First-principles data

Crystal & System & Theory & Remark & Result \\
\hline
bare (0001) face of ruthenium & reaction Ta(NtBu)(NMe2)3 → C10H26N4Ta* + H* (by C-H scission; Ta(NtBu)(NMe2)3 = (tert-butylimido)tris(dimethylamido)tantalum), cell footprint 1.01 nm², gas pressure set to 10 Pa & transition-state theory on rev-vdW-DF2//r²SCAN+rVV10 & this method missed its lab check on sticking probabilities; crowded by its periodic images; with estimated vibrations & Arrhenius activation energy of the reaction from the adsorbed state at 250 °C 0.37 eV; log10 of the forward rate constant from the adsorbed state (s⁻¹) at 250 °C 9.1; base-10 logarithm of the reverse rate coefficient in s⁻¹ at 250 °C 2.7; base-10 logarithm of the reactive sticking coefficient, 250 °C 0.0 \\
bare (110) face of tungsten & reaction HfCp2Cl2 → C10H9Cl2Hf* + H* (by C-H scission; HfCp2Cl2 = dichlorobis(cyclopentadienyl)hafnium) at a full inhibitor layer of butanethiol (bound by BuSH → C4H9* + S* + ½ H2; 2.7 per nm²), cell footprint 1.48 nm², gas pressure set to 10 Pa & transition-state theory on r²SCAN+rVV10 & not checked against measurements; the inhibitors move aside, over an unknown barrier; with estimated vibrations & Arrhenius activation energy of the reaction from the adsorbed state at 250 °C 1.70 eV; log10(ν / s⁻¹) of the reaction out of the adsorbed state at 250 °C 12.0; log10 of the forward rate constant from the adsorbed state (s⁻¹) at 250 °C -4.4; base-10 logarithm of the reverse rate coefficient in s⁻¹ at 250 °C 5.2; base-10 logarithm of the reactive sticking coefficient, 250 °C -14.4 \\
a-SiO$_{2}$ (4.1 OH/nm²) & reaction O-H* + SnCl4 → O-SnCl3* + HCl, cell footprint 1.45 nm², gas pressure set to 10 Pa & transition-state theory on rev-vdW-DF2//r²SCAN+rVV10 & this method missed its lab check on sticking probabilities; a lower path may exist; one patch of a glass that a learned potential made; the slab has a lower form & Arrhenius activation energy of the reaction from the adsorbed state at 250 °C 0.61 eV; log10 of the forward rate constant from the adsorbed state (s⁻¹) at 250 °C 6.0; base-10 logarithm of the reverse rate coefficient in s⁻¹ at 250 °C 11.2; base-10 logarithm of the reactive sticking coefficient, 250 °C -5.5 \\
amorphous MoO$_{3}$, OH coverage 4.1 nm⁻² (native MoOx model) & reaction O-H* + SiMe3(NMe2) → O-SiMe3* + HNMe2 (SiMe3(NMe2) = (dimethylamino)trimethylsilane), cell footprint 1.46 nm², gas pressure set to 10 Pa & transition-state theory on r²SCAN+rVV10 & this method missed its lab check on sticking probabilities; a lower, reacted state exists; an electron probably moves on adsorption; from a constrained structure, not a true saddle; one patch of a glass that a learned potential made; the adsorbed molecule is an ion; with estimated vibrations & Arrhenius activation energy of the reaction from the adsorbed state at 250 °C 0.34 eV; log10(ν / s⁻¹) of the reaction out of the adsorbed state at 250 °C 10.6; log10 of the forward rate constant from the adsorbed state (s⁻¹) at 250 °C 7.3 \\
bare (111) face of copper & reaction MoCl5 → MoCl4* + Cl* at a full inhibitor layer of pyridine (bound by pyridine → C5H4N* + ½ H2; 4.7 per nm²), cell footprint 1.48 nm², gas pressure set to 10 Pa & transition-state theory on rev-vdW-DF2//r²SCAN+rVV10 & not checked against measurements; each molecule is taken to wait as the bound ion; from a constrained structure, not a true saddle; the adsorbed precursor is ionized, so this holds only at about one per cell; the inhibitors move aside, over an unknown barrier; the top may be a constrained point on the way into the layer; with estimated vibrations & Arrhenius activation energy of the reaction from the adsorbed state at 400 °C 1.56 eV; log10 of the forward rate constant from the adsorbed state (s⁻¹) at 400 °C 0.7; log10 of the forward rate per site in s⁻¹ at 400 °C, ignoring the reverse reaction 0.7 \\
a-HfO$_{2}$ (6.7 OH/nm²) & reaction O-H* + MoCl5 → O-MoCl4* + HCl, cell footprint 1.19 nm², gas pressure set to 10 Pa & transition-state theory on HSE06-D3(BJ)//r²SCAN+rVV10 & r2SCAN+rVV10 missed its lab check on sticking probabilities; includes a rearrangement of the surface; one patch of a glass that a learned potential made; the saddle may be that of another motion; with estimated vibrations & Arrhenius activation energy of the reaction from the adsorbed state at 250 °C 0.68 eV; log10 of the forward rate constant from the adsorbed state (s⁻¹) at 250 °C 5.4 \\
TiN(111), with a full layer of O in the places of the next N, and H on one O in three, carrying the product of O-H* + RuCp2 → O-Ru(C5H5)* + CpH & reaction Ru(C5H5)* + H2 → RuH* + CpH, 0.93 nm² cell, gas at 10 Pa & transition-state theory on optB88-vdW//r²SCAN+rVV10 & not checked against measurements; a higher saddle may lie on the way; an unconfirmed saddle; its electronic state is in doubt; the saddle covers only an earlier part of the step; with estimated vibrations & Arrhenius activation energy of the reaction from the adsorbed state at 250 °C 1.95 eV; log10 of the forward rate constant from the adsorbed state (s⁻¹) at 250 °C -7.1; base-10 logarithm of the reactive sticking coefficient, 250 °C -26.6 \\
a-Al$_{2}$O$_{3}$ (7.2 OH/nm²) & reaction O-H* + WCl5 → O-WCl4* + HCl at a full inhibitor layer of (dimethylamino)trimethylsilane (bound by SiMe3(NMe2) + H* → SiC3H9* + C2H7N; 2.7 per nm²), cell footprint 1.11 nm², gas pressure set to 10 Pa & transition-state theory on optB88-vdW//r²SCAN+rVV10 & not checked against measurements; from a constrained structure, not a true saddle; one patch of a glass that a learned potential made; the slab has a lower form; with estimated vibrations & Arrhenius activation energy of the reaction from the adsorbed state at 400 °C 1.46 eV; log10 of the forward rate constant from the adsorbed state (s⁻¹) at 400 °C 1.5; base-10 logarithm of the reverse rate coefficient in s⁻¹ at 400 °C 8.8; base-10 logarithm of the reactive sticking coefficient, 400 °C -9.6 \\
a-TiO$_{2}$ (4.1 OH/nm²) & reaction O-[C3H9Si]* + MoO2Cl2 → O-MoOCl2(O[C3H9Si])* at a full inhibitor layer of (dimethylamino)trimethylsilane (bound by SiMe3(NMe2) + H* → SiC3H9* + C2H7N; 3.4 per nm²), cell footprint 1.46 nm², gas pressure set to 10 Pa & transition-state theory on ωB97M-V//r²SCAN+rVV10 & not checked against measurements; one patch of a glass that a learned potential made; with estimated vibrations & Arrhenius activation energy of the reaction from the adsorbed state at 400 °C 1.28 eV; log10 of the forward rate constant from the adsorbed state (s⁻¹) at 400 °C 2.1; base-10 logarithm of the reverse rate coefficient in s⁻¹ at 400 °C 2.8; log10 of the forward rate per site in s⁻¹ at 400 °C, ignoring the reverse reaction -7.6 \\
bare (110) face of molybdenum & reaction MoO2Cl2 → MoO2Cl* + Cl* at a full inhibitor layer of HCOOH (bound by HCOOH → CHO2* + ½ H2; 7.2 per nm²), less one molecule per cell,, cell footprint 1.54 nm², gas pressure set to 10 Pa & transition-state theory on optB88-vdW//r²SCAN+rVV10 & not checked against measurements; with estimated vibrations & Arrhenius activation energy of the reaction from the adsorbed state at 400 °C 0.83 eV; log10 of the forward rate constant from the adsorbed state (s⁻¹) at 400 °C 7.0; base-10 logarithm of the reverse rate coefficient in s⁻¹ at 400 °C 13.0; log10 of the forward rate per site in s⁻¹ at 400 °C, ignoring the reverse reaction 4.2 \\
bare Pt(111) & reaction Mo(NMe2)4 → C8H23MoN4* + H* (by C-H scission; Mo(NMe2)4 = tetrakis(dimethylamido)molybdenum), 1.07 nm² cell, gas at 10 Pa & transition-state theory on r²SCAN+rVV10 & this method missed its lab check on sticking probabilities; with estimated vibrations & Arrhenius activation energy of the reaction from the adsorbed state at 250 °C 0.74 eV; log10(ν / s⁻¹) of the reaction out of the adsorbed state at 250 °C 14.0; log10 of the forward rate constant from the adsorbed state (s⁻¹) at 250 °C 6.9; base-10 logarithm of the reverse rate coefficient in s⁻¹ at 250 °C 5.2 \\
amorphous Si$_{3}$N$_{4}$, surface groups: 4.3 NH$_{2}$/nm² + 4.3 NH/nm² & reaction AlH3(NMe3) → AlH3* + NMe3 (AlH3(NMe3) = trihydrido(trimethylamine)aluminium), cell footprint 1.16 nm², gas pressure set to 10 Pa & transition-state theory on rev-vdW-DF2//r²SCAN+rVV10 & this method missed its lab check on sticking probabilities; its edge-sharing tetrahedra may be unusually reactive; one patch of a glass that a learned potential made; the saddle may be that of another motion; the slab has a lower form & Arrhenius activation energy of the reaction from the adsorbed state at 250 °C 0.36 eV; log10 of the forward rate constant from the adsorbed state (s⁻¹) at 250 °C 10.3; base-10 logarithm of the reverse rate coefficient in s⁻¹ at 250 °C 10.5; base-10 logarithm of the reactive sticking coefficient, 250 °C 0.0 \\
bare Ge(100) slab with buckled Ge–Ge dimers in p(2×2) periodicity & reaction AsH3 → AsH2* + H*, cell footprint 1.28 nm², gas pressure set to 10 Pa & transition-state theory on HSE06-D3(BJ)//r²SCAN+rVV10 & r2SCAN+rVV10 missed its lab check on sticking probabilities; a lower path may exist & Arrhenius activation energy of the reaction from the adsorbed state at 250 °C 0.41 eV; log10 of the forward rate constant from the adsorbed state (s⁻¹) at 250 °C 8.3; base-10 logarithm of the reverse rate coefficient in s⁻¹ at 250 °C 2.0; log10 of the forward rate per site in s⁻¹ at 250 °C, ignoring the reverse reaction 4.4 \\
Si0.5Ge0.5(100)-(2×1), with one H on each dimer atom & reaction Ge2H6 → GeH2(GeH3)* + H* (opening one of the surface's Si-Ge bonds), 1.22 nm² cell, gas at 10 Pa & transition-state theory on r²SCAN+rVV10 & this method missed its lab check on sticking probabilities; one random arrangement of the alloy; with estimated vibrations & Arrhenius activation energy of the reaction from the adsorbed state at 250 °C 2.00 eV; log10(ν / s⁻¹) of the reaction out of the adsorbed state at 250 °C 12.8; log10 of the forward rate constant from the adsorbed state (s⁻¹) at 250 °C -6.4; base-10 logarithm of the reverse rate coefficient in s⁻¹ at 250 °C -8.1; base-10 logarithm of the reactive sticking coefficient, 250 °C -19.7 \\
wurtzite CoO(0001) with 5.7 bridging OH per nm² (a model of native cobalt oxide) & reaction Mo(CO)6 → Mo(CO)5* + CO, cell footprint 1.40 nm², gas pressure set to 10 Pa & transition-state theory on rev-vdW-DF2//r²SCAN+rVV10 & this method missed its lab check on sticking probabilities; this method nearly closes the oxide's gap & Arrhenius activation energy of the reaction from the adsorbed state at 250 °C 0.74 eV; log10 of the forward rate constant from the adsorbed state (s⁻¹) at 250 °C 4.7; base-10 logarithm of the reverse rate coefficient in s⁻¹ at 250 °C 8.1; base-10 logarithm of the reactive sticking coefficient, 250 °C -9.4 \\